Computed values

Calculations on an O atom (neighbours Zn at 1.99 Å (which has 4 O), Zn at 2.03 Å (4 O), Zn at 2.05 Å (4 O), In at 2.11 Å (5 O)) in amorphous In-Ga-Zn oxide (In:Ga:Zn = 1:3:2) (defect-free, quenched sample 5) with HSE06 ΔSCF on r2SCAN geometries (remark: not checked against measurements; a learned potential made the glass) yield a ΔEB(O 1s) with respect to the pristine-film O average of -0.32 eV.

Calculations on O on the P site in GaP (charge -1, atom: O with 3 Ga at 1.93 to 2.07 Å, part of the defect) with HSE06 ΔSCF on r2SCAN geometries (remark: such values missed their lab check) yield an O 1s core-level shift with respect to O_P in the +1 charge state of -1.32 eV.

Calculations on an O atom (neighbours Ga at 1.91 Å (which has 4 O), Zn at 2.09 Å (5 O), Zn at 2.12 Å (4 O), In at 2.17 Å (5 O); 2.63 Å from the defect) at an O vacancy holding one H (charge +1; as H on metal; the missing O was bonded to 2 In and 2 Zn; nearest metals In at 2.0 Å, Zn at 2.2 Å, Zn at 2.2 Å, In at 2.6 Å and Zn at 3.2 Å) in amorphous InGaZnO₄ with HSE06 ΔSCF on r2SCAN geometries (remark: not checked against measurements; a learned potential made the glass; without the cell's charged background, about 0.2 eV higher per unit of positive charge) yield a ΔEB(O 1s) with respect to the pristine-film O average of 0.45 eV.

With HSE06 ΔSCF, we obtain for an O atom (bonded to 2 Si at 1.62 to 1.64 Å with an angle of 139°; 3.2 Å from the defect's centre; 1.6 Å into the amorphous SiO2 from the interface) at a Si dangling bond (backed by three Si, a centre of the Pb family) (charge -1; 1.2 Å into the Si from the interface) in a stack of (001)Si/SiO₂ structure (model no. 2) (remark: atoms' shifts narrowly missed their lab check; one small model of the interface) an O 1s chemical shift from the average binding energy in the bulk-like region of the amorphous SiO₂ in the absence of the defect of -1.41 eV.

Calculations on As on the Ga site in monoclinic Ga₂O₃ (charge +2, on the Ga site with 4 O at 1.84 to 1.87 Å, atom: O with 1 As at 1.71 Å and 2 Ga at 1.93 to 2.13 Å, 1.7 Å from the defect) with PBEsol ΔSCF on r2SCAN geometries (remark: such values missed their lab check) yield an O 1s binding energy shift with respect to the corresponding site in the pristine bulk of 2.01 eV and an O 1s XPS chemical shift vs. the mean of all oxygen sites in the defect-free crystal of 2.12 eV.

With PBEsol ΔSCF on r2SCAN geometries, we obtain for an O atom (bonded to 4 Hf at 2.09 to 2.58 Å; 2.4 Å from the defect's centre; 4.0 Å into the amorphous HfO2 from the electrode's outer plane) at an O vacancy (4.5 Å into the amorphous HfO2 from the electrode's outer plane) in a stack of HfO₂/SiO₂ (both amorphous) between (001)-oriented TiN electrodes with O added at an areal density of 1.7 nm⁻² (remark: atoms' shifts narrowly missed their lab check; one small model of the interface; a lower structure may be missing; the shift's zero is unsure by a few tenths of an eV) an O 1s binding energy shift with respect to the average in defect-free amorphous HfO₂ at 3–5.5 Å from the metal of -0.04 eV, an O 1s initial-state BE shift relative to the average for atoms between 3 and 5.5 Å from the metal in pristine amorphous HfO₂ of 0.04 eV and a final-state contribution to the O 1s core-level shift relative to the average line 3 to 5.5 Å from the metal in defect-free amorphous HfO₂ of -0.08 eV.

With HSE06 ΔSCF, we obtain for an O atom (bonded to 1 Si at 1.62 Å and 2 Hf at 2.20 to 2.22 Å; 2.5 Å from the defect's centre; 0.2 Å into the amorphous HfO2 from the interface) at an O vacancy with added F (charge -1; 1.6 Å into the amorphous HfO2 from the interface) in a stack of a-HfO₂/a-SiO₂ stack (remark: atoms' shifts narrowly missed their lab check; one small model of the interface; includes a wider rearrangement of the stack; atoms move off their sites) an EB(O 1s, with defect) − EB(O 1s, same atom without defect) of -2.00 eV.

With r2SCAN ΔSCF on r2SCAN+rVV10 geometries, we obtain for an O atom (in C5H2F6O2; bonded to H and C; donating an H bond to O) of reacted hexafluoroacetylacetone (enol) (turned into C6H5F6O2 (with CH3 from the slab, on Si)) on α-cristobalite SiO₂ (101) with a trimethylsiloxy grafting density of 2.4 nm⁻² and a surface OH density of 2.4 nm⁻² (coverage 0.61 × 10¹⁴ cm⁻²) (remark: not checked against measurements; one of several forms of this termination; other products may be lower) a core-level O 1s binding-energy shift (relative to O bonded to H and C in gaseous Hhfac) of -2.14 eV, an initial-state part of the O 1s shift (relative to O bonded to H and C in gaseous Hhfac) of -1.61 eV and a final-state (screening) part of the O 1s shift (relative to O bonded to H and C in gaseous Hhfac) of -0.53 eV.

Calculations on an O atom (neighbours Ga at 1.93 Å (which has 4 O), Zn at 1.97 Å (4 O), Ga at 2.01 Å (5 O), Zn at 2.19 Å (5 O)) in a-In–Ga–Zn–O with cation ratio In:Ga:Zn = 2:1:3 (non-defective cell, melt-quench realization 2) with LAK ΔSCF on r2SCAN geometries (remark: not checked against measurements; a learned potential made the glass) yield a ΔEB(O 1s) with respect to the pristine-film O average of 0.47 eV.

With HSE06 ΔSCF on r2SCAN geometries, we obtain for Mg on Al's site next to interstitial H in α-Al2O3 (R-3c) (charge 0, atom: O with 1 H at 1.00 Å, 3 Al at 1.90 to 2.16 Å and 1 Mg at 2.22 Å, 1.0 Å from the defect) (remark: such values missed their lab check) an EB(O 1s) − EB(O 1s, perfect crystal) of 2.01 eV.

With r2SCAN ΔSCF, we obtain for an O atom (of a hydroxyl; neighbours In at 2.17 Å (which has 5 O), In at 2.19 Å (6 O); H at 0.991 Å; 0.99 Å from the defect) at interstitial H (charge +1; as a hydroxyl; nearest metals In at 2.4 Å, In at 2.7 Å, In at 2.8 Å, In at 2.9 Å and In at 3.3 Å) in non-crystalline In-Zn oxide of metal composition In:Zn = 2:1 (remark: a learned potential made the glass; without the cell's charged background, about 0.2 eV higher per unit of positive charge) a ΔEB(O 1s) with respect to the pristine-film O average of 0.94 eV.

Calculations on a defect pair of O on the N site and O on the N site in AlN (charge 0, atom: O with 3 Al at 1.80 to 1.82 Å, part of the defect) with r2SCAN ΔSCF (remark: such values missed their lab check) yield an O 1s core-level shift with respect to O_N in the +1 charge state of -2.47 eV, an initial-state contribution to the O 1s core-level shift relative to substitutional O on the N site in charge state +1 of -2.48 eV and a final-state screening term in ΔEB(O 1s) relative to O_N(q = +1) of 0.01 eV.

Calculations on an O atom (neighbours Zn at 1.95 Å (which has 5 O), Zn at 1.96 Å (4 O), Zn at 1.97 Å (5 O), Zn at 1.97 Å (4 O)) in non-crystalline In-Zn oxide of metal composition In:Zn = 1:3 (non-defective cell, melt-quench realization 2) with HSE06 ΔSCF on r2SCAN geometries (remark: not checked against measurements; a learned potential made the glass) yield a ΔEB(O 1s) with respect to the pristine-film O average of 0.11 eV.

Calculations on an O atom (bonded to 1 Al at 1.84 Å and 2 Zr at 2.06 to 2.10 Å; 1.7 Å from the defect's centre; 1.3 Å into the amorphous ZrO2 from the interface) at an O vacancy (charge +2; 1.7 Å into the amorphous ZrO2 from the interface) in a stack of a-ZrO₂/a-Al₂O₃ stack with r2SCAN ΔSCF on HSE06 geometries (remark: atoms' shifts narrowly missed their lab check; one small model of the interface; includes a wider rearrangement of the stack) yield an EB(O 1s, with defect) − EB(O 1s, same atom without defect) of 0.31 eV.

Calculations on an O atom (neighbours In at 2.05 Å (which has 4 O), In at 2.07 Å (5 O), In at 2.11 Å (5 O); 2.75 Å from the defect) at an O vacancy (charge 0; the missing O was bonded to 3 In; nearest metals In at 1.9 Å, In at 2.5 Å, In at 2.5 Å, In at 3.1 Å and In at 3.3 Å) in amorphous In-Zn oxide (In:Zn = 5:1) with LAK ΔSCF on r2SCAN geometries (remark: not checked against measurements; a learned potential made the glass; it may ionize in a larger cell) yield a ΔEB(O 1s) with respect to the pristine-film O average of -0.38 eV.

Calculations on an O atom (bonded to H and C, and to Si of the surface) of intact adsorbed MeOH on Si-terminated bare CoSi₂(111) surface (outermost trilayer Si-Co-Si) (coverage 0.91 × 10¹⁴ cm⁻²) with RPBE ΔSCF on r2SCAN+rVV10 geometries (remark: not checked against measurements) yield a core-level O 1s binding-energy shift (relative to O bonded to H and C in gaseous MeOH, after adding the adsorbate-free surface's work function) of 0.13 eV.

Calculations on an O atom (neighbours Zn at 1.93 Å (which has 4 O), Zn at 1.95 Å (4 O), Zn at 2.00 Å (4 O), Zn at 2.13 Å (4 O)) in non-crystalline Ga-Zn oxide of metal composition Ga:Zn = 1:2 (non-defective cell, melt-quench realization 1) with LAK ΔSCF on r2SCAN geometries (remark: not checked against measurements; a learned potential made the glass) yield a ΔEB(O 1s) with respect to the pristine-film O average of -0.10 eV.

Calculations on an O atom (of a hydroxyl; neighbours Ga at 1.91 Å (which has 4 O), Zn at 2.06 Å (3 O), Zn at 2.46 Å (5 O); H at 0.983 Å; 0.98 Å from the defect) at interstitial H (charge -1; as a hydroxyl; nearest metals Ga at 2.4 Å, Zn at 2.5 Å, Zn at 2.6 Å, Ga at 2.8 Å and Ga at 3.0 Å) in a-In–Ga–Zn–O with cation ratio In:Ga:Zn = 1:1:4 with r2SCAN ΔSCF (remark: a learned potential made the glass; it may ionize in a larger cell; metals trap two of the electrons, and in HSE06 such forms are almost never as stable as charge +1; without the cell's charged background, about 0.2 eV higher per unit of positive charge) yield a ΔEB(O 1s) with respect to the pristine-film O average of 1.12 eV.

With r2SCAN ΔSCF, we obtain for an O atom (neighbours Ga at 1.90 Å (which has 4 O), In at 2.23 Å (5 O), In at 2.26 Å (6 O), In at 2.28 Å (6 O); 3.59 Å from the defect) at an O vacancy holding one H (charge -1; as H on metal; the missing O was bonded to 1 In and 2 Ga; nearest metals Zn at 1.7 Å, In at 1.8 Å, In at 2.3 Å, In at 2.4 Å and Ga at 3.5 Å) in a-In–Ga–Zn–O with cation ratio In:Ga:Zn = 4:1:1 (remark: not checked against measurements; a learned potential made the glass; metals trap two of the electrons, and in HSE06 such forms are almost never as stable as charge +1; without the cell's charged background, about 0.2 eV higher per unit of positive charge) a ΔEB(O 1s) with respect to the pristine-film O average of -0.25 eV.

With r2SCAN ΔSCF on HSE06 geometries, we obtain for an O atom (bonded to 2 Si at 1.61 Å with an angle of 138°; 5.4 Å into the amorphous SiO2 from the interface at the C face (000-1) of 4H-SiC) in a stack of polar-face SiO₂/4H-SiC interface model 2 (remark: atoms' shifts narrowly missed their lab check; one small model of the interface) an O 1s XPS peak shift towards higher binding energy from the average position inside the amorphous SiO₂ of -0.15 eV.

Calculations on an O atom (in CHO2; bonded to C, and to Hf of the surface; one of 2 alike) of reacted HCOOH (split into CHO2 (on Hf) and H (on O)) on bare monoclinic HfO2(-111) (coverage 0.76 per nm²) with HSE06 ΔSCF on r2SCAN+rVV10 geometries (remark: not checked against measurements; other products may be lower) yield an O 1s BE shift (reference: O attached to C in HCOOH vapor) of -1.18 eV.

With r2SCAN ΔSCF on HSE06 geometries, we obtain for an O atom (bonded to 2 Si at 1.63 to 1.66 Å with an angle of 130°; 3.4 Å from the defect's centre; 0.8 Å into the amorphous SiO2 from the interface) at a Si dangling bond (backed by two Si and one Ge) (charge 0; spin moment 1 μB; 0.8 Å into the Si0.5Ge0.5 from the interface) in a stack of SiO2 on Si0.5Ge0.5(001) strained to Si (remark: atoms' shifts narrowly missed their lab check; one small model of the interface; the alloy is an ordered stand-in; the mean of any spin-split line) an O 1s chemical shift from the average binding energy in the bulk-like region of the amorphous SiO₂ in the absence of the defect of -1.16 eV.

With HSE06 ΔSCF on r2SCAN geometries, we obtain for an O atom (neighbours Zn at 2.00 Å (which has 4 O), Zn at 2.03 Å (4 O), Zn at 2.07 Å (4 O), In at 2.21 Å (6 O); 3.42 Å from the defect) at an O vacancy holding one H (charge +1; as H on metal; the missing O was bonded to 1 In and 3 Zn; nearest metals Zn at 1.9 Å, In at 1.9 Å, Zn at 2.1 Å, Zn at 2.6 Å and Zn at 3.3 Å) in non-crystalline In-Zn oxide of metal composition In:Zn = 1:1 (remark: not checked against measurements; a learned potential made the glass; without the cell's charged background, about 0.2 eV higher per unit of positive charge) a ΔEB(O 1s) with respect to the pristine-film O average of 0.19 eV.

Calculations on an O atom (in C5MoO5; bonded to C; 2.7 Å above the adsorbate-free surface's top heavy atom; one of 4 alike) of the adsorbed product of the step Mo(CO)6 → Mo(CO)5* + CO on β-Si3N4(0001) with 6.0 NH2 and 6.0 NH per nm² (coverage 0.67 per nm²) with PBEsol ΔSCF on r2SCAN+rVV10 geometries (remark: not checked against measurements; the product may have lower forms) yield a core-level O 1s binding-energy shift (relative to O bonded to C in gaseous hexacarbonylmolybdenum) of -2.50 eV.

With r2SCAN ΔSCF, we obtain for an O atom (of a hydroxyl; neighbours Ga at 1.88 Å (which has 4 O), Zn at 2.03 Å (4 O), Zn at 2.14 Å (6 O); H at 1.020 Å; 1.02 Å from the defect) at interstitial H (charge +1; as a hydroxyl; nearest metals Ga at 2.3 Å, Ga at 2.3 Å, Zn at 2.7 Å, In at 2.8 Å and Zn at 3.0 Å) in a-In–Ga–Zn–O with cation ratio In:Ga:Zn = 2:1:2 (remark: a learned potential made the glass; without the cell's charged background, about 0.2 eV higher per unit of positive charge) a ΔEB(O 1s) with respect to the pristine-film O average of 1.49 eV.

With HSE06 ΔSCF on r2SCAN+rVV10 geometries, we obtain for an O atom (bonded to 2 Si of the surface) of reacted RuO4 (split into O3Ru (on Ge and Si) and O (on Si)) on H:Si₀.₅Ge₀.₅(100)-(2×1) with both atoms of every dimer singly H-terminated (coverage 0.82 × 10¹⁴ cm⁻²) (remark: not checked against measurements; one random arrangement of the alloy; other products may be lower) an O 1s BE shift (reference: O attached to Ru in RuO₄ vapor) of -3.69 eV.

With r2SCAN ΔSCF, we obtain for an O atom (neighbours Zn at 1.99 Å (which has 4 O), In at 2.20 Å (5 O), In at 2.21 Å (6 O), In at 2.28 Å (6 O)) in a-In–Ga–Zn–O with cation ratio In:Ga:Zn = 4:2:3 (non-defective cell, melt-quench realization 4) (remark: not checked against measurements; a learned potential made the glass) a ΔEB(O 1s) with respect to the pristine-film O average of -0.44 eV.

With HSE06 ΔSCF on HSE06+D3(BJ) geometries, we obtain for an O atom (bonded to 4 Hf at 2.09 to 2.43 Å; 2.6 Å from the defect's centre; 3.0 Å into the amorphous HfO2 from the interface) at an O dangling bond (backed by two Hf) (charge -1; 1.2 Å into the amorphous HfO2 from the interface) in a stack of amorphous HfO2 on monolayer MoS2 (remark: atoms' shifts narrowly missed their lab check; one small model of the interface) an O 1s chemical shift from the average binding energy in the bulk-like region of the amorphous HfO₂ in the absence of the defect of -0.36 eV.

With PBEsol ΔSCF on r2SCAN+rVV10 geometries, we obtain for an O atom (in CO; bonded to C; one of 2 alike) of reacted Mo(CO)6 (split into C4MoO4 (on Ir) and 2 × CO (on Ir)) on bare Ir(111) (coverage 0.98 per nm²) (remark: not checked against measurements; other products may be lower) an O 1s XPS chemical shift (work function of the adsorbate-free surface added) from O bound to C in gas-phase molybdenum hexacarbonyl of -2.07 eV.

Calculations on an O atom (neighbours Ga at 1.84 Å (which has 4 O), Zn at 2.19 Å (4 O), In at 2.26 Å (5 O), In at 2.35 Å (5 O); 2.91 Å from the defect) at an O vacancy (charge 0; the missing O was bonded to 2 In, 1 Ga and 1 Zn; nearest metals Ga at 1.7 Å, In at 2.0 Å, In at 2.2 Å, Zn at 2.2 Å and Zn at 3.1 Å) in a-In–Ga–Zn–O with cation ratio In:Ga:Zn = 2:1:1 with HSE06 ΔSCF on r2SCAN geometries (remark: not checked against measurements; a learned potential made the glass; it may ionize in a larger cell) yield a ΔEB(O 1s) with respect to the pristine-film O average of 0.21 eV.

With r2SCAN ΔSCF on HSE06 geometries, we obtain for an O atom (bonded to 2 Si at 1.62 Å with an angle of 123°; 5.8 Å into the amorphous SiO2 from the interface) in a stack of amorphous SiO2 on amorphous InGaZnO4 (remark: atoms' shifts narrowly missed their lab check; one small model of the interface; includes this model's interface dipole) an O 1s XPS peak shift towards higher binding energy from the average position inside the amorphous InGaZnO₄ of 1.56 eV.

Calculations on an O atom (bonded to 1 Ga at 1.77 Å and 1 Hf at 1.93 Å with an angle of 137°; 1.0 Å into the amorphous HfO2 from the interface) in a stack of Ga-terminated GaAs(001)/HfO₂ heterostructure with r2SCAN ΔSCF on HSE06 geometries (remark: atoms' shifts narrowly missed their lab check; one small model of the interface) yield an O 1s XPS peak shift towards higher binding energy from the average position inside the amorphous HfO₂ of -0.78 eV.